Formula & Symmetry & System & Functional & Remark & Result \\
\hline
CaRh$_2$P$_2$ & I4/mmm & substitutional Pt on the Rh site (Pt$_\text{Rh}$), 1 in every 10 substituted & DFT-PBEsol & - & electronic DOS in a window of about ±0.4 eV centered on the Fermi energy 0.509 states/eV per atom \\
Mo7Ag & P4/mmm & neutral Ag-on-Mo antisite (site 3 of 3), 32-atom cell & DFT-r2SCAN & - & electronic DOS in a window of about ±0.4 eV centered on the Fermi energy 0.807 states/eV per atom \\
HfTi$_4$C$_2$N$_3$ & R3m & neutral vacancy on the C sublattice (V$_\text{C}$) (next to 6 Ti), 40 atoms/cell & DFT-HSE06 & - & electronic DOS in a window of about ±0.4 eV centered on the Fermi energy 0.266 states/eV per atom \\
YNb2Pd9 & I4/mmm & neutral Y-on-Pd antisite (site 3 of 4), 24-atom cell & DFT-PBEsol & - & electronic DOS in a window of about ±0.4 eV centered on the Fermi energy 0.499 states/eV per atom \\
YMn6Ga2Sn4 & No. 191 & - & DFT-PBEsol & - & electronic DOS in a window of about ±0.4 eV centered on the Fermi energy 0.787 states/eV per atom; degree of spin polarisation around E$_F$ -6.71 %; largest on-site spin moment 2.257 μ_B \\
Ti$_2$NbIn & P4/mmm & neutral vacancy on the Ti sublattice (V$_\text{Ti}$), 32 atoms/cell & r²SCAN+D3(BJ)-ATM+SOC & - & electronic DOS in a window of about ±0.4 eV centered on the Fermi energy 1.026 states/eV per atom \\
MgZr2Al & I4/mmm & neutral Mg vacancy, 32-atom cell & DFT-HSE06 & - & electronic DOS in a window of about ±0.4 eV centered on the Fermi energy 0.694 states/eV per atom \\
HfPd$_5$Al & P4/mmm & substitutional Au on the Pd site (Au$_\text{Pd}$) (12-fold site), 1 in every 20 substituted & DFT-r2SCAN & - & electronic DOS in a window of about ±0.4 eV centered on the Fermi energy 0.158 states/eV per atom \\
PtNi3Ge2 & P4mm & Ga substituting for Ge (next to 5 Ni and 4 Pt), 25% Ga & HISS & - & electronic DOS in a window of about ±0.4 eV centered on the Fermi energy 0.156 states/eV per atom \\
YNi$_4$Cu$_8$ & C2/m & - & DFT (LDA) & - & electronic DOS in a window of about ±0.4 eV centered on the Fermi energy 0.611 states/eV per atom \\
Zr$_2$IrP & P-1 & substitutional Nb on the Zr site (Nb$_\text{Zr}$) (next to 3 Ir and 4 P), 1 in every 16 substituted & optB88-vdW & - & electronic DOS in a window of about ±0.4 eV centered on the Fermi energy 0.682 states/eV per atom \\
rocksalt scandium monosulfide & - & substitutional Ta on the Sc site (Ta$_\text{Sc}$), 1 in every 16 substituted & DFT (LDA) & - & electronic DOS in a window of about ±0.4 eV centered on the Fermi energy 0.586 states/eV per atom \\
Zr3Ti4NiSi8 & Pm & neutral Ni interstitial, 32-atom cell & BLYP & doubtful: the average over energy may be far from the value at the Fermi level itself, and can even change the other way & electronic DOS in a window of about ±0.4 eV centered on the Fermi energy 0.466 states/eV per atom \\
CoNi$_2$Sn$_4$ & R-3m & substitutional Al on the Ni site (Al$_\text{Ni}$), Al doping level: 25% & DFT (LDA) & - & electronic DOS in a window of about ±0.4 eV centered on the Fermi energy 0.575 states/eV per atom \\
trigonal barium disilicide & - & neutral Si-on-Ba antisite defect (Si$_\text{Ba}$), 27 atoms/cell & DFT-PBEsol & - & electronic DOS in a window of about ±0.4 eV centered on the Fermi energy 0.375 states/eV per atom \\
Hf$_3$Ni$_4$Si$_4$ & Immm & substitutional Zr on the Hf site (Zr$_\text{Hf}$) (6-fold site), 1 in every 9 substituted & HISS & - & electronic DOS in a window of about ±0.4 eV centered on the Fermi energy 0.227 states/eV per atom \\
Mg$_3$Pd$_3$Ga$_2$ & Cmcm & - & DFT-r2SCAN & - & electronic DOS in a window of about ±0.4 eV centered on the Fermi energy 0.331 states/eV per atom \\
Ta$_2$CrMn$_3$ & R-3m & substitutional Mo on the Ta site (Mo$_\text{Ta}$), 1 in every 8 substituted & optPBE-vdW & - & electronic DOS in a window of about ±0.4 eV centered on the Fermi energy 1.249 states/eV per atom; degree of spin polarisation around E$_F$ 7.69 %; total spin magnetic moment of the cell 12.47 μ_B; largest on-site spin moment 1.214 μ_B \\
ScNiAl & P31m & neutral Ni vacancy (6-fold site), 27-atom cell & r²SCAN+rVV10 & - & electronic DOS in a window of about ±0.4 eV centered on the Fermi energy 0.609 states/eV per atom \\
HfZr$_3$SeTe$_7$ & Pm & substitutional As on the Te site (As$_\text{Te}$) (site 5 of 7), 1 in every 14 substituted & r²SCAN+D3(BJ) & - & electronic DOS in a window of about ±0.4 eV centered on the Fermi energy 0.223 states/eV per atom \\
PdNiGe & P4/nmm & - & r²SCAN+rVV10 & - & electronic DOS in a window of about ±0.4 eV centered on the Fermi energy 0.204 states/eV per atom \\
Y2Pd4GaSn3 & C222 & Pt substituting for Pd (site 2 of 3), 1 in 12 & HSEsol & - & electronic DOS in a window of about ±0.4 eV centered on the Fermi energy 0.399 states/eV per atom \\
LuB2C & Pbam & neutral Lu vacancy, 32-atom cell & rev-vdW-DF2 & - & electronic DOS in a window of about ±0.4 eV centered on the Fermi energy 0.181 states/eV per atom \\
Sr2Rh4CuSb3 & C222 & Au substituting for Rh (site 1 of 3), 1 in 12 & DFT-HSE06 & - & electronic DOS in a window of about ±0.4 eV centered on the Fermi energy 0.469 states/eV per atom \\
Mn$_{14}$FeCo & P4/mmm & substitutional Cr on the Mn site (Cr$_\text{Mn}$) (site 1 of 5), 1 in every 28 substituted & DFT-r2SCAN & doubtful: it relaxed to a cell whose proportions differ from the given one's by over 8% & electronic DOS in a window of about ±0.4 eV centered on the Fermi energy 0.729 states/eV per atom; degree of spin polarisation around E$_F$ -16.43 %; total spin magnetic moment of the cell 30.24 μ_B; largest on-site spin moment 3.801 μ_B \\
RuPt & C2/m & substitutional Zn on the Pt site (Zn$_\text{Pt}$), 1 in every 18 substituted & DFT-HSE06 & - & electronic DOS in a window of about ±0.4 eV centered on the Fermi energy 0.706 states/eV per atom \\
TiW$_4$Si$_{10}$ & I4/mmm & - & r²SCAN+SOC & - & electronic DOS in a window of about ±0.4 eV centered on the Fermi energy 0.186 states/eV per atom \\
NbCoAl$_5$ & P4/mmm & neutral vacancy on the Nb sublattice (V$_\text{Nb}$), 28 atoms/cell & DFT (LDA) & - & electronic DOS in a window of about ±0.4 eV centered on the Fermi energy 0.408 states/eV per atom \\
MgAg$_2$TeSe$_4$ & Imma & - & DFT-r2SCAN & - & electronic DOS in a window of about ±0.4 eV centered on the Fermi energy 0.272 states/eV per atom \\
Zr$_3$Ti$_2$Al$_3$ & C2 & - & rMS-RPBEl & - & electronic DOS in a window of about ±0.4 eV centered on the Fermi energy 0.999 states/eV per atom \\
ScAg5 & P4/mmm & Au substituting for Ag (next to 10 Ag), 1 in 20 & HSEsol & - & electronic DOS in a window of about ±0.4 eV centered on the Fermi energy 0.339 states/eV per atom \\
Zr$_8$C$_3$N$_2$ & C2/m & substitutional P on the C site (P$_\text{C}$) (site 2 of 2), 1 in every 6 substituted & DFT-r2SCAN & - & electronic DOS in a window of about ±0.4 eV centered on the Fermi energy 0.439 states/eV per atom \\